{"compound": "ScInGa2O6", "space_group": "P-3m1", "method": "PBEsol", "bulk modulus [GPa]": 191}
{"compound": "CoNi2Si6 (100) surface", "space_group": "Immm", "system": "5.7 Å thick layer", "method": "PBEsol", "work function [eV]": 4.93}
{"compound": "rutile-type SiO2 (001) surface", "system": "5.4 Å thick layer", "observed": "SiO2 (amorphous): mean surface energy = 0.259 J/m² (296 K, surface enthalpy, dried precipitated silica gel, heat of solution calorimetry)", "method": "BKS (force field)", "surface energy [J/m²]": 2.86}
{"compound": "WNb (100) surface", "space_group": "Cmmm", "system": "9.6 Å thick layer", "method": "PET-OMat-S (machine-learned potential)", "surface energy [J/m²]": 3.06}
{"compound": "SnPt2S6", "system": "As_{S} (next to 1 Pt and 2 Sn) in a sheet, 1/18 substitution", "method": "r2SCAN", "lattice constant a [Å]": 3.564, "lattice constant b [Å]": 18.68, "height between the outermost atoms [Å]": 3.112, "mean distance from the doped site to its 3 nearest neighbours [Å]": 2.658, "change in area per atom [%]": 0.253}
{"compound": "Y2GeSiO7", "space_group": "Cm", "system": "N_{O} (site 1 of 5), 1/21 substitution", "method": "MACE-MPA-0 (machine-learned potential)", "substitution energy [eV]": 4.76}
{"compound": "MgCd2ZnS2O2 (110) surface", "space_group": "Amm2", "system": "8.7 Å thick layer", "method": "PBEsol", "theoretical band gap [eV]": 1.17}
{"compound": "CdZn3Se2Te2", "space_group": "Pm", "method": "PBEsol", "lattice constant a [Å]": 7.299, "lattice constant b [Å]": 4.220, "lattice constant c [Å]": 7.328}